Calculated properties

| Compound | Space group | Case | lab value | Theory | Remark | Result |
|---|---|---|---|---|---|---|
| K$_{2}$N$_{2}$O$_{3}$S$_{3}$ | Pm, #6 | - | - | GGA-PBEsol | - | calculated density 2.046 g/cc; avg. NN distance r$_{NN}$ 1.714 Å; lattice constant a 5.449 Å; b-axis lattice constant 5.958 Å; length of lattice vector c 6.322 Å; β (conventional cell) 98.02 degrees |
| MoO$_{6}$W | Amm2, #38 | uniaxial [010] strain of +1.5% | - | GGA-PBE | - | strain-induced change in total energy 0.910 meV per atom; uniaxial tensile stress (negative in compression) 1.505 GPa |
| HfO$_{4}$Ti | P$\bar{4}$m2, #115 | at p = 6 GPa | HfO4Ti (Pbcn) at ambient pressure: density 7.21 g/cm³ | r²SCAN | - | lattice constant a 3.452 Å; length of lattice vector c 5.078 Å; calculated density 7.966 g/cc; avg. NN distance r$_{NN}$ 1.972 Å; shortest Ti nearest-neighbour distance 1.949 Å; maximum distance from Ti to its first-shell neighbors 1.949 Å |
| Zn5S3Se2 | R3m | +1.5% shear strain between [11-20] and [1-100] | - | GGA-PBEsol | - | CBM effective mass 0.14 m₀ |
| LiMn3Ni2O8 | Imm2 | - | - | PBE+U | - | formation enthalpy -1.75 eV atom⁻¹ |
| Pb2SbVO6 | Pmm2 | -1% uniaxial strain along [010] | - | SevenNet-0 (machine-learned potential) | - | atomic volume 13.4 Å^3/atom |
| NiAs-type ScTe | - | under biaxial strain of +2% in the (0001) plane | - | SCAN | - | near-Fermi-level density of states (DOS, window half-width ≈ 0.2 eV) 0.670 states/eV per atom |
| Ag2Au2TeSe | Amm2 | - | - | PET-OMAD-S (machine-learned potential) | doubtful: it relaxed to a cell whose proportions differ from the given one's by over 8% | atomic volume 22.8 Å^3/atom |